compound & symmetry & system & method & result \\
\hline
BiSbTe3 & R3m & sheet, 3 layers & PBE+D3(BJ) & cleavage energy 0.48 J/m2 \\
TiRu2 & I41/amd & - & PBE & calculated band-gap energy 0.00 eV \\
GeSi5 & P3m1 & (11-20) surface, 7.8 Å film, hydrogen-capped & PBE & ionization potential 4.72 eV \\
PtAu intermetallic & P$\bar{6}$m2 & (11$\bar{2}$0) slab, 9.7-Å-thick slab & PBEsol & surface energy σ 1.66 J/m2 \\
KCaCO3F & P-6m2 & - & HSEsol & calculated largest energy gap near the Fermi level 6.014 eV; calculated electronic gap between occupied and empty levels 6.014 eV \\
CsMgF3 & Pm-3m & In substituting for Mg, 25% In & revPBE+D3(BJ) & M$_{tot}$ per cell 1 Bohr magnetons; largest atomic spin magnetic moment 0.986 Bohr magnetons \\
(110)-oriented zinc-blende mercuric selenide surface & - & 19.9-Å-thick slab & PBE & electron affinity χ 5.25 eV \\
LaSO & Cmce & (110) surface, 10.7 Å film & r2SCAN & ionization potential 3.82 eV \\